Computed values

formula	symmetry	case	theory	remark	result
baddeleyite-type hafnium oxide	-	Ca incorporated on the Hf sublattice (Ca_Hf), ground-state configuration in each charge state	HSE	a doubtful state; not checked against measurements	lowest principal value of the elastic dipole (positive if it expands the crystal) (charge 0) 0.7 eV; middle principal value of the elastic dipole (positive if it expands the crystal) (charge 0) 9.6 eV; highest principal value of the elastic dipole (positive if it expands the crystal) (charge 0) 16.8 eV
amorphous Ga2O3	-	Ga atom (bonded to 5 O; 3.75 Å from the defect) at an O vacancy (charge 0; the missing O was bonded to 3 Ga; nearest metals Ga at 1.3 Å, Ga at 1.7 Å, Ga at 3.0 Å, Ga at 3.2 Å and Ga at 3.3 Å)	LAK on r2SCAN geometries	such values missed their lab check; a learned potential made the glass; includes a lasting rearrangement of the glass	quadrupole coupling C_Q of ⁷¹Ga -17.3 MHz
HN(CH3)2(ads) → N(CH3)2(ads) + H(ads) on the Mo(111) surface	-	-	rev-vdW-DF2	this method missed its lab check	activation barrier from the adsorbed reactant 0.75 eV; energy of the transition state relative to the gas-phase reactant -0.56 eV
wurtzite AlN	P63mc	interstitial O, in the lowest form on its migration path	GGA-PBEsol	not checked against measurements	lowest principal value of the elastic dipole (positive if it expands the crystal) (charge -2, Fermi level at the valence band top) 1.4 eV; middle principal value of the elastic dipole (positive if it expands the crystal) (charge -2, Fermi level at the valence band top) 19.7 eV; highest principal value of the elastic dipole (positive if it expands the crystal) (charge -2, Fermi level at the valence band top) 19.7 eV
NaAuSn	Pnma	r2SCAN structure, axes b < a < c	r2SCAN + SOC + Boltzmann transport with a constant mean free path	the same calculation in r2SCAN missed its lab check	ordinary weak-field Hall coefficient at 295 K (negative if electron-like) (field along a) 1.83 ×10⁻¹⁰ m³/C; ordinary weak-field Hall coefficient at 295 K (negative if electron-like) (field along b) -5.84 ×10⁻¹⁰ m³/C; ordinary weak-field Hall coefficient at 295 K (negative if electron-like) (field along c) -3.29 ×10⁻¹⁰ m³/C; ordinary weak-field Hall coefficient at 295 K (negative if electron-like) (averaged over directions) -2.43 ×10⁻¹⁰ m³/C
amorphous InGaZnO_x (In/Ga/Zn molar ratio 4/2/3)	-	In atom (bonded to 5 O at 2.06 to 2.25 Å), defect-free, melt-quenched sample 6	LAK on r2SCAN geometries	such values missed their lab check, which had only other elements; a learned potential made the glass	quadrupole coupling C_Q of ¹¹⁵In 144 MHz
gaseous Rh(O2CH)	-	name: (formato)rhodium	ωB97X-D3(BJ)	-	zero-point energy 0.630 eV; lowest harmonic wavenumber 212 cm-1; highest harmonic wavenumber 3055 cm-1
reaction AlCpCl2* → AlCpCl* + Cl* on Al/Ir-terminated IrAl(110)	-	-	optB88-vdW//rev-vdW-DF2	the same calculation in rev-vdW-DF2 missed its lab check; the saddle has no imaginary mode on a rigid slab	activation barrier from the adsorbed reactant 0.40 eV; energy of the transition state relative to the gas-phase reactant -2.52 eV
Si(GeH3)(OH)2-GeH3 + HF2⁻ + NH4⁺ reaction (aqueous, Si-Ge cleavage, SiGe cluster model)	-	3 additional explicit water molecules, 1 M preassociated etchant, associative pathway	LC-ωPBE-D3(BJ)/SMD//B3LYP-D4	this method missed its lab check; the change with temperature is unreliable; ωB97M-V's barriers for Ge and SiGe are far above those from measured etch rates	log10 of the Eyring rate per bond in s⁻¹ (80 °C, 1 mol/L of preassociated etchant) 2.2
CoCl2(10-14) with one added CoCl2 unit	-	reaction Co* + 2 Cl* → CoCl2(g) at the added Co atom (originally bonded to 4 Cl), 1.49 nm² cell	r2SCAN+rVV10	not checked against measurements	desorption energy of the etch product 1.41 eV
a-InGaZnO4 obtained at a quenching rate of 270 K ps⁻¹	-	Ga atom (neighbours O at 1.81, 1.85 and 1.92 Å; nearest metal Ga at 3.10 Å; 1.89 Å from the defect) with the most spin in its sphere at an O vacancy (charge +1; the missing O was bonded to 1 In, 1 Ga and 2 Zn; nearest metals Ga at 1.9 Å, In at 2.2 Å, Zn at 2.4 Å, Zn at 2.6 Å and Ga at 3.4 Å)	r²SCAN	not checked against measurements; a learned potential made the glass; this method's Ga and In couplings were 30 to 70% too small in two measured radicals; the isotropic part lacks core polarization; this form is never the stable one in HSE06	isotropic ⁶⁹Ga hyperfine coupling 2061 MHz; principal ⁶⁹Ga hyperfine value (smallest in size) 1994 MHz; principal ⁶⁹Ga hyperfine value (middle in size) 1996 MHz; principal ⁶⁹Ga hyperfine value (largest in size) 2193 MHz
Sn(NMe2)4 adsorbed on bare Si(100), with buckled dimers (p(2×2))	-	adsorbed as the whole molecule, 0.85 per square nanometre	r2SCAN+rVV10	at best metastable, as a reacted form is lower in r2SCAN+rVV10	shortest bond from adsorbate N to surface Si 1.93 Å; largest change in Sn-N bond length on adsorption 0.259 Å; largest change in C-N bond length on adsorption 0.047 Å
wurtzite GaN	P63mc	interstitial Pt, net spin 0 μB at charge +4 and 1 μB at charge +3	HSE	one charge is never the lowest (negative U); such values missed their lab check	relaxation energy (charge +4, from the geometry of charge +3) 0.93 eV; Huang Rhys factor (charge +4, from the geometry of charge +3) 23; effective phonon energy (charge +4, along the +4/+3 configuration coordinate) 37 meV; relaxation energy (charge +3, from the geometry of charge +4) 0.97 eV; Huang Rhys factor (charge +3, from the geometry of charge +4) 25; effective phonon energy (charge +3, along the +4/+3 configuration coordinate) 35 meV
gaseous Si(nBu)Cl3	-	name: butyltrichlorosilane	binary-encounter-Bethe (BEB) theory on Hartree-Fock orbitals with an ωB97M-V threshold	not checked against measurements	peak total electron-impact ionization cross section 21.6 Å²; electron energy at the peak of the ionization cross section 74 eV
gaseous HfCp⁻	-	triplet, anion of: (cyclopentadienyl)hafnium	ωB97X-D3(BJ)	more diffuse functions might bind the anion more	Hf-C distance (center to ligand) 2.441 Å
clean (110) surface of tungsten	-	Cl atom (in ClMoO2; bonded to Mo, and to W of the surface) of reacted MoO2Cl2 (split into ClMoO2 (on W) and Cl (on W)), θ = 0.88 nm⁻²	PBEsol ΔSCF on r2SCAN+rVV10 geometries	its lab check passed, but had no case like this; other products may be lower	core-level Cl 2p3/2 binding energy (from the Fermi level, calibrated to one measured line) 198.94 eV
the gas-phase protolysis TaI5 + CH3OH → Ta(CH3O)I4 + HI	-	-	transition-state theory with Eckart tunneling on PBE0-D3(BJ)//ωB97X-D3(BJ)	the same calculation in ωB97M-V missed its lab check on rates	log10 of the rate constant in cm³ molecule⁻¹ s⁻¹ (100 °C, high-pressure limit) -13.9; log10 of the rate constant in cm³ molecule⁻¹ s⁻¹ (200 °C, high-pressure limit) -13.9; log10 of the rate constant in cm³ molecule⁻¹ s⁻¹ (300 °C, high-pressure limit) -13.9; log10 of the rate constant in cm³ molecule⁻¹ s⁻¹ (400 °C, high-pressure limit) -13.9
normal Si-Si bond near the interface between Si(001) and SiO2	-	at a depth of 0.2 Å in amorphous SiO2 from interface 2, with 1 O and 3 Si nearest neighbors	HISS	one site in one model; shallow levels aren't counted	stable charge across the gap of Si 0.00 e
polar orthorhombic (Pca21) HfO2 with La on 3.12% of the cation sites and Nb on 3.12% of the cation sites	-	no applied stress, one quasirandom Hf30LaNbO64 supercell, lowest-energy route found for polarity inversion of 32 f.u., path unconstrained	GGA-PBEsol	not checked against measurements	switching barrier 57.5 meV per formula unit
Dy-doped tetragonal (P42/nmc) ZrO2 with Dy on 12.5% of cation sites and compensating vacancies on 3.12% of O sites	-	relaxed lattice parameters and positions (zero stress), one Zr28Dy4O62 SQS, no configurational averaging	HSE06 on r2SCAN+rVV10 geometries	not checked against measurements; a more distorted form of the stress-free polar phase is lower; 4f levels left out	highest filled level relative to the polar Pca21 phase's (aligned at the anions) -0.04 eV; lowest empty level relative to the polar Pca21 phase's (aligned at the anions) 0.55 eV
diamond (carbon)	-	Fe interstitial defect (Fe_i), -1 charge state with 1 unpaired e⁻	PBEsol (partly with r2SCAN force constants) + T-matrix	not checked against measurements; leaves out scattering by the defect's spin or reorientation; rough, as its spin state depends on the k-points; sensitive to a small gap between the defect's levels	resonant phonon-scattering frequency 4.9 THz
second transition state in the aqueous cleavage of the Si-F bond of Si(OSiH3)2(OH)-F (a cluster model of fluorinated SiO2) by OH⁻	-	3 further explicit waters, etchant at 1 mol/L, associative path; at this point: Si-F breaks	ωB97M-V/SMD//B3LYP-D4	-	Si-F Wiberg bond order (bond to the leaving group) 0.22; intrinsic atomic orbital charge on the central Si 1.90 e; intrinsic atomic orbital charge on the leaving F -0.65 e
reaction InCl3(g) + e⁻ → InCl2⁻(g) + Cl(g)	-	-	ωB97M-V//ωB97X-D3(BJ)	not checked against measurements	thermochemical threshold energy at 0 K 0.38 eV
gas-phase reaction Pt(acnac)2 → Pt(acnac) + acnac	-	acnac: 4-methylamino-3-penten-2-onato	a collision-limit estimate on CCSD(T)//PBE0-D3(BJ)	not checked against measurements	log10 of an upper bound on the high-pressure rate constant in s⁻¹ (200 °C) -31.1; log10 of an upper bound on the high-pressure rate constant in s⁻¹ (300 °C) -21.8; log10 of an upper bound on the high-pressure rate constant in s⁻¹ (400 °C) -15.2
SiCl3N(CH3)2 adsorbed on Si-terminated hexagonal MoSi2(10-11)	-	-	r2SCAN+rVV10//rev-vdW-DF2	the same calculation in rev-vdW-DF2 missed its lab check on binding energies	harmonic free energy of adsorption at 10 Pa (200 °C) 0.67 eV; harmonic free energy of adsorption at 10 Pa (300 °C) 0.93 eV; harmonic free energy of adsorption at 10 Pa (400 °C) 1.19 eV
the reaction CH3CH* → CH3C* + H* on Al-terminated Al3Ti(110)	-	-	optB88-vdW//rev-vdW-DF2	not checked against measurements	reaction energy (each species adsorbed separately) 0.17 eV
Al2O3 (alumina)	No. 167	corundum lattice, sheared along [1-100] on the (0001) plane, remaining stresses kept at zero	HSE06 on r2SCAN geometries	the same calculation in r2SCAN missed its lab check	ideal shear strength (estimated at r2SCAN's peak strain) 17.0 GPa
the gas-phase reaction VO(OiPr)3 + NH3 → VO(NH2)(OiPr)2 + iPrOH	-	-	transition-state theory on ωB97M-V//PBE0-D3(BJ)	not checked against measurements; the barrier from the reactants' complex may be much higher	log10 of the rate per molecule in s⁻¹ under 100 Pa of the co-reactant (200 °C) -6.4; log10 of the rate per molecule in s⁻¹ under 100 Pa of the co-reactant (300 °C) -4.8; log10 of the rate per molecule in s⁻¹ under 100 Pa of the co-reactant (400 °C) -3.6
isolated Rh atom on free-standing monolayer 1H-MoS2 containing a tilt grain boundary of misorientation angle 21.8° made of 5- and 7-membered rings with S-S homoelemental bonds	-	-	rev-vdW-DF2 on r2SCAN+rVV10 geometries	the same calculation in r2SCAN+rVV10 missed its lab check	binding energy (at its deepest site, against the free atom, positive if bound) 6.74 eV; energy relative to the free atom (at the transition state for passing through) -4.98 eV; energy relative to an adatom on the pristine sheet (at its deepest site) -3.45 eV; energy relative to an adatom on the pristine sheet (at the transition state for passing through) -1.69 eV
five-coordinate site of α-AlF3(01-12)	-	reaction Al* + 3 F* + 3 HI(g) → Al vacancy + AlI3(g) + 3 HF(g) at a top Al atom (originally bonded to 5 F), periodic surface cell, 1.92 nm² in area	ωB97M-V//r2SCAN+rVV10	r2SCAN+rVV10 missed its lab check on which materials etch	overall reaction energy per atom removed 6.43 eV
gaseous RuI4	-	name: ruthenium tetraiodide	r2SCAN-D4//ωB97X-D3(BJ)	not checked against measurements; probably a little low, as the bonds to iodine come out too short	vertical electron affinity 2.86 eV
amorphous In-Zn oxide (In:Zn = 5:1)	-	O atom (bonded to 4 In; 3.20 Å from the defect) at interstitial H (charge +1; as a hydroxyl; nearest metals In at 2.5 Å, In at 2.7 Å, In at 2.8 Å, In at 2.8 Å and In at 2.9 Å)	HSE06 on r2SCAN geometries	such values missed their lab check; a learned potential made the glass	quadrupole coupling C_Q of ¹⁷O -1.39 MHz